CrGa2Ir(110) surface (Fm-3m), 10.7 Å film by PET-OMat-S (machine-learned potential) => surface energy γ 1.01 J m-2
MoNiSi(010) surface (Pnma), 9.0 Å film by HSE06 hybrid DFT (remark: doubtful: it includes the strain energy of another functional's geometry) => surface energy γ 2.80 J m-2
Fe4Rh5Zn(110) surface (P4/mmm), 4.2 Å film by DFT (PBEsol) => surface energy γ 2.19 J m-2
In2SeSn(110) surface (I-42d), 9.0 Å film by WC (remark: doubtful: it includes the strain energy of another functional's geometry) => surface energy γ 0.40 J m-2
CuFeO3SSr2(100) surface (P4/nmm), 9.6 Å film by SevenNet-0 (machine-learned potential) => surface energy γ 0.71 J m-2
CuMg2Sc3(110) surface (P4/mmm), 4.6 Å film by DFT (PBEsol) => surface energy γ 1.16 J m-2
IrNi5(010) surface (Amm2), 6.4 Å film by r2SCAN meta-GGA => surface energy γ 2.42 J m-2
Au4CuPd3(010) surface (C2/m), 8.0 Å film by PET-MAD-S 1.6 (machine-learned potential) => surface energy γ 1.36 J m-2
Ni3SbSn2(100) surface (Cmcm), 5.9 Å film by r2SCAN meta-GGA => surface energy γ 1.29 J m-2
AsIn3NSb(010) surface (Cm), 4.1 Å film by r²SCAN+SOC (remark: doubtful: it includes the strain energy of another functional's geometry) => surface energy γ 0.39 J m-2
Mn4NbW(10-10) surface (P-3m1), 12.2 Å film by HSE06 hybrid DFT (remark: doubtful: it includes the strain energy of another functional's geometry) => surface energy γ 3.37 J m-2
Ga5PtRh4(110) surface (P4/mmm), 6.2 Å film by r²SCAN+SOC (remark: doubtful: it includes the strain energy of another functional's geometry) => surface energy γ 1.43 J m-2
Sc5RhGa4 (P4/mmm), (110) surface, 9.3 Å film by r2SCAN meta-GGA => surface energy γ 1.33 J m-2
BaSr3Zn2(110) surface (C2/m), 8.6 Å film by DFT (PBEsol) => surface energy γ 0.54 J m-2
Ta4TiW5(110) surface (P4/mmm), 9.0 Å film by r²SCAN+SOC (remark: doubtful: it includes the strain energy of another functional's geometry) => surface energy γ 2.94 J m-2
Rh3PtAl4 (P4/mmm), (110) surface, 10.4 Å film by rMS-RPBEl (remark: doubtful: it includes the strain energy of another functional's geometry) => surface energy γ 1.84 J m-2
Pr2O2Te (I4/mmm), (100) surface, 7.9 Å film by MACE-MPA-0 (machine-learned potential) => surface energy γ 0.99 J m-2
GaYb(110) surface (Pm-3m), 12.4 Å film by MS-PBEl (remark: doubtful: it includes the strain energy of another functional's geometry) => surface energy γ 0.80 J m-2
NbRu3(100) surface (I4/mmm), 3.8 Å film by HSE06 hybrid DFT (remark: doubtful: it includes the strain energy of another functional's geometry) => surface energy γ 2.83 J m-2
TaPd3 (P63/mmc), (10-10) surface, 14.2 Å film by SevenNet-l3i5 (machine-learned potential) => surface energy γ 1.12 J m-2
La2Rh2Pd (Immm), (100) surface, 6.9 Å film by DFT (PBEsol) => surface energy γ 1.32 J m-2
SrMg2Pt (R3m), (11-20) surface, 13.8 Å film by HSE06 hybrid DFT (remark: doubtful: it includes the strain energy of another functional's geometry) => surface energy γ 0.72 J m-2
Cd2OS(010) surface (Cm), 5.8 Å film by r2SCAN meta-GGA => surface energy γ 0.61 J m-2
AlInSb2(100) surface (P-4m2), 20.2 Å film by PET-OMAD-S (machine-learned potential) => surface energy γ 0.49 J m-2
PbSe (lead selenide) (P6_3/mmc), (11-20)-oriented surface, 4.2 Å film by HSE06 hybrid DFT (remark: doubtful: it includes the strain energy of another functional's geometry) => surface energy γ 0.19 J m-2
PdPt2Zn3Zr3(10-10) surface (P-62m), 12.4 Å film by r2SCAN meta-GGA => surface energy γ 2.09 J m-2
Al5P2Sb3(11-20) surface (R3m), 6.2 Å film by HSE06 hybrid DFT => surface energy γ 0.67 J m-2
InIr(010) surface (C2/m), 6.7 Å film by DFT (PBEsol) => surface energy γ 1.38 J m-2
Ge6Ni6Y(10-11) surface (P6/mmm), 3.8 Å film by DFT (PBEsol) => surface energy γ 1.51 J m-2
As2Ga3In2N3(010) surface (Cm), 7.2 Å film by DFT-LDA (remark: doubtful: it includes the strain energy of another functional's geometry) => surface energy γ 0.93 J m-2
AgF2 (silver(II) fluoride) (Pbcn), (010)-oriented surface, 15.9 Å film by r²SCAN+rVV10+SOC (remark: doubtful: it includes the strain energy of another functional's geometry) => surface energy γ 0.97 J m-2
InNZr2(001) surface (Cmcm), 4.6 Å film by DFT (PBEsol) => surface energy γ 1.41 J m-2